- wurtzite AlN, magnesium atom occupying an aluminum lattice site complexed with a hafnium atom occupying an aluminum lattice site (Mg_Al–Hf_Al), charge -1, spin 1/2, about Cs symmetry, nucleus: Al with 4 N at 1.87 to 1.91 Å, 3.25 Å from the atom with the most spin: DD-PBE0 on HSE06 geometries ²⁷Al quadrupolar coupling constant 3.30 MHz, spin-up minus spin-down electron count in the atom's Voronoi cell 0.011 electrons